Within r²SCAN+rVV10 with HSE06 band edges, TiS3(10-1)/Ga2AsP(100) [zincblende (110)] is found to have a valence band discontinuity ΔE_v (positive if higher in TiS3) of 0.29 eV and a conduction band discontinuity ΔE_c (positive if higher in TiS3) of -0.38 eV.
cubic LaAlO3(110)/La2Si2O7(011) was studied in r²SCAN+rVV10 with HSE06 band edges, where its valence band discontinuity ΔE_v (positive if higher in LaAlO3) equals 0.06 eV and its conduction band discontinuity ΔE_c (positive if higher in LaAlO3) equals -2.02 eV.
SiGe(110)/KPrTe2(10-14) was studied in r²SCAN+rVV10 with HSE06 band edges (remark: 4f levels left out), where its valence band discontinuity ΔE_v (positive if higher in SiGe) equals 0.41 eV and its conduction band discontinuity ΔE_c (positive if higher in SiGe) equals -0.18 eV.
Within r²SCAN+rVV10 with HSE06 band edges, WS2(0001)/AlPO4(0001) is found to have a valence band discontinuity ΔE_v (positive if higher in WS2) of 3.00 eV and a conduction band discontinuity ΔE_c (positive if higher in WS2) of -3.34 eV.
Within r²SCAN+rVV10 with HSE06 band edges, cubic CdSe(100)/AlInAs2(001) [zincblende (100)], coincidence cell 4 (remark: not checked against measurements) is found to have a valence band discontinuity ΔE_v (positive if higher in CdSe) of -0.51 eV and a conduction band discontinuity ΔE_c (positive if higher in CdSe) of -0.51 eV.
Y2Si2O7(010)/SnO2(110) was studied in r²SCAN+rVV10 with HSE06 band edges, where its valence band discontinuity ΔE_v (positive if higher in Y2Si2O7) equals 0.37 eV and its conduction band discontinuity ΔE_c (positive if higher in Y2Si2O7) equals 4.14 eV.
K3Sb(10-10)/GaSb(110) was studied in r²SCAN+rVV10 with HSE06 band edges, where its valence band discontinuity ΔE_v (positive if higher in K3Sb) equals 0.01 eV and its conduction band discontinuity ΔE_c (positive if higher in K3Sb) equals 0.27 eV.
P-3m1 Mg3Sb2(10-11) on F-43m ZnTe(100) was studied in r²SCAN+rVV10 with HSE06 band edges, where its valence band discontinuity ΔE_v (positive if higher in Mg3Sb2) equals 0.44 eV and its conduction band discontinuity ΔE_c (positive if higher in Mg3Sb2) equals -1.08 eV.
ZnCN2(110)/LaVO4(011) was studied in r²SCAN+rVV10 with HSE06 band edges, where its valence band discontinuity ΔE_v (positive if higher in ZnCN2) equals 1.08 eV and its conduction band discontinuity ΔE_c (positive if higher in ZnCN2) equals 0.88 eV.
InGaSb2(001) [zincblende (100)]/ZnTe(100), coincidence cell 2 was studied in r²SCAN+rVV10 with HSE06 band edges (remark: not checked against measurements), where its valence band discontinuity ΔE_v (positive if higher in InGaSb2) equals 0.57 eV and its conduction band discontinuity ΔE_c (positive if higher in InGaSb2) equals -1.36 eV.
Within r²SCAN+rVV10 with HSE06 band edges, Pnma YScO3(110) on R-3c Ga2O3(01-12) is found to have a valence band discontinuity ΔE_v (positive if higher in YScO3) of 0.98 eV and a conduction band discontinuity ΔE_c (positive if higher in YScO3) of 2.65 eV.
Within r²SCAN+rVV10, I-42d MgGeP2(110) on I-42d MgSiAs2(110) (remark: not checked against measurements) is found to have a valence band discontinuity ΔE_v (positive if higher in MgGeP2) of -0.31 eV and a conduction band discontinuity ΔE_c (positive if higher in MgGeP2) of -0.07 eV.
NaBiO3(0001)/Sr3Ti2O7(001) was studied in r²SCAN+rVV10 with HSE06 band edges, where its valence band discontinuity ΔE_v (positive if higher in NaBiO3) equals -2.48 eV and its conduction band discontinuity ΔE_c (positive if higher in NaBiO3) equals -3.29 eV.
Within r²SCAN+rVV10 with HSE06 band edges, ZnSnAs2(100)/BaTe3(001) is found to have a valence band discontinuity ΔE_v (positive if higher in ZnSnAs2) of 0.56 eV and a conduction band discontinuity ΔE_c (positive if higher in ZnSnAs2) of -0.18 eV.
rhombohedral GeTe(11-20)/LiTa3O8(110) was studied in r²SCAN+rVV10 with HSE06 band edges, where its valence band discontinuity ΔE_v (positive if higher in GeTe) equals 4.73 eV and its conduction band discontinuity ΔE_c (positive if higher in GeTe) equals 0.53 eV.
Within r²SCAN+rVV10 with HSE06 band edges, CuInSe2(110)/AlGaAs2(100) [zincblende (110)] (remark: not checked against measurements) is found to have a valence band discontinuity ΔE_v (positive if higher in CuInSe2) of -0.11 eV and a conduction band discontinuity ΔE_c (positive if higher in CuInSe2) of -1.12 eV.
Within r²SCAN+rVV10 with HSE06 band edges, SrAl4O7(001)/Rb2ZnCl4(010) is found to have a valence band discontinuity ΔE_v (positive if higher in SrAl4O7) of 0.58 eV and a conduction band discontinuity ΔE_c (positive if higher in SrAl4O7) of 0.21 eV.
Pm-3m SrTiO3(110) on R-3c AlF3(10-14) was studied in r²SCAN+rVV10 with HSE06 band edges, where its valence band discontinuity ΔE_v (positive if higher in SrTiO3) equals 3.36 eV and its conduction band discontinuity ΔE_c (positive if higher in SrTiO3) equals -4.05 eV.
Pb3O4(110)/TlSe(110) was studied in r²SCAN+rVV10 with HSE06 band edges, where its valence band discontinuity ΔE_v (positive if higher in Pb3O4) equals -1.23 eV and its conduction band discontinuity ΔE_c (positive if higher in Pb3O4) equals -0.01 eV.
R-3m BaNiF6(10-10) on P41212 SiO2(001) was studied in r²SCAN+rVV10 with HSE06 band edges, where its valence band discontinuity ΔE_v (positive if higher in BaNiF6) equals -1.45 eV and its conduction band discontinuity ΔE_c (positive if higher in BaNiF6) equals -5.02 eV.
YSF(10-10)/BiOI(001) was studied in r²SCAN+rVV10 with HSE06 band edges, where its valence band discontinuity ΔE_v (positive if higher in YSF) equals -0.23 eV.
CsCl(100)/Pb2ZrTiO6(110) [perovskite (100)] was studied in r²SCAN+rVV10 with HSE06 band edges, where its valence band discontinuity ΔE_v (positive if higher in CsCl) equals -2.57 eV.
Within r²SCAN+rVV10 with HSE06 band edges, perovskite CaSnO3(100)/Gd2O3(110) (remark: 4f levels left out) is found to have a valence band discontinuity ΔE_v (positive if higher in CaSnO3) of -1.49 eV and a conduction band discontinuity ΔE_c (positive if higher in CaSnO3) of -2.67 eV.
Within r²SCAN+rVV10 with HSE06 band edges, 6H SiC(0001)B/SrBiO3(011) is found to have a valence band discontinuity ΔE_v (positive if higher in SiC) of 0.65 eV and a conduction band discontinuity ΔE_c (positive if higher in SiC) of 2.47 eV.